Calculated properties

## monoclinic ZrO₂, O interstitial adjacent to Zr-site Nb, charge 0, spin 1/2, about C1 symmetry, nucleus: Zr with 7 O at 2.06 to 2.30 Å, 3.13 Å from the atom with the most spin
hybrid DFT (HSE06) results
remark: this charge is never the stable one; the isotropic part lacks core polarization
Zr-91 spin-dipolar hyperfine constant A_dip (A∥ = A_iso + 2A_dip): 0.23 MHz

## hafnium zirconium oxide (HfZrO₄) (Pc, #7), Hf-site W adjacent to Hf-site La, polar orthorhombic phase, Hf and Zr in alternate (001) planes, charge -1, spin 1, about C1 symmetry, nucleus: Zr with 7 O at 2.01 to 2.34 Å, 3.44 Å from the atom with the most spin
r2SCAN on HSE06 geometries results
remark: hardly checked against measurements for such a metal; the isotropic part lacks core polarization; in a test radical the isotropic part was over 25% off the all-electron value
Zr-91 spin-dipolar hyperfine constant A_dip (A∥ = A_iso + 2A_dip): -0.39 MHz